Calculated properties

Calculations on an ordered InSe₀.₅S₀.₅(100) slab [Pmn2₁] (10.1 Å slab) with optB86b-vdW yield an EA of 4.36 eV. With v2-sregTM, we obtain for a neutral H interstitial in AlZr₂Mg [I4/mmm] (32-atom supercell) a N(E) within ~0.4 eV of E_F of 0.821 states/eV per atom. With HISS, we obtain for a (010) film of MnB4 (about 11 Å thick, with C for the outermost B) a DOS spin polarization near E_F of 54.87 % and a maximum site-projected spin moment of 2.798 μB. Calculations on neutral interstitial S in AlZr₃S [Cmcm] (30-atom supercell, elemental reference states) with PET-OMat-S (machine-learned potential) (remark: doubtful: it relaxed to a cell whose proportions differ from the given one's by over 8%) yield an E_f of -0.70 eV. Calculations on a BaS₃(100) slab [Aea2] (3.4 Å slab) with hybrid DFT (HSE06) yield a ⟨d_NN⟩ of 2.334 Å, a height difference between the highest and lowest nuclei in the film of 1.524 Å and a separation of the closest pair of atoms of 2.079 Å. Calculations on Ni₃Ca₅SrSi₉ [Amm2] with DFT-PBEsol yield a N(E) within ~0.4 eV of E_F of 0.373 states/eV per atom and an excess enthalpy over a mechanical mixture of P-62m Ca₂NiSi₃ and P-62m Sr₂NiSi₃ of 13.23 meV/atom. With HISS, we obtain for the (010) surface of TiVO4 [P21/m] (11.0 Å film) (remark: doubtful: it includes the strain energy of another functional's geometry) a surface energy of 0.56 J/m². With r2SCAN+D3(BJ)-ATM, we obtain for an IrCs₂ClBr₅(100) slab [I4mm] (7.4 Å slab) (remark: doubtful: it includes the strain energy of another functional's geometry) a surface energy of 0.17 J/m². With DFT (LDA), we obtain for the (110) surface of Hf3TaMn4 [P4/mmm] (10.9 Å film) (remark: doubtful: it includes the strain energy of another functional's geometry) a surface energy of 2.93 J/m². With hybrid DFT (HSE06), we obtain for AlCuNi₂ [I-4m2] a calculated energy band gap of 0.00 eV. Calculations on F incorporated on the O sublattice in YAsO [Cm] (1 of 10 replaced) with DFT-PBEsol yield a substitutional energy of -0.01 eV. With hybrid DFT (HSE06), we obtain for an ordered PbS₀.₄Se₀.₂Te₀.₄(010) slab [C2/m] (8.7 Å slab) an IP of 5.00 eV.